Calculations on B8 Os1 P8 Si15 (C2) with r²SCAN yield a density of 3.23 g/cm³ and a cohesive energy of 4.98 eV/atom.